First-principles data

The neutral V_Ge defect in 2H-Ge (pure-element reservoirs, 36-atom supercell) was studied in optB86b-vdW (remark: doubtful: it includes the strain energy of another functional's geometry), where its formation energy equals 1.46 eV. In the lab, Ge (Fd-3m) shows a vacancy formation energy of 2 eV (from quenched-in acceptor attributed to vacancy, quenching).
Within DFT-PBEsol, a neutral O vacancy (next to 2 Al and 1 Ge) in Ga2Al2GeO8 in C2/m (39-atom cell, from the pure elements) is found to have a formation energy of 5.21 eV.
Within DFT-PBE, the neutral V_P defect (site 2 of 2) in TiP in P6_3/mmc (P-rich limit, 32-atom supercell) (remark: doubtful: it includes the strain energy of another functional's geometry) is found to have a formation energy of 3.34 eV.
Within DFT (LDA), a neutral Li interstitial in InGa5Al2N8 in I-4m2 (32-atom cell, from the pure elements) (remark: doubtful: it includes the strain energy of another functional's geometry) is found to have a formation energy of 1.67 eV.